| Compound | Space group | System | Theory | ΔE vs. the undeformed cell [meV per atom] | Average in-plane stress (tensile positive) [GPa] |
|---|---|---|---|---|---|
| monoclinic AlBN2 | No. 8 | (001) biaxial strain, ε = +0.5% | PW91 | 0.732 | 2.584 |
| monoclinic Al4PAs2Sb | No. 6 | (010) biaxial strain, ε = -0.75% | PET-OMAD-S (machine-learned potential) | 1.100 | -0.956 |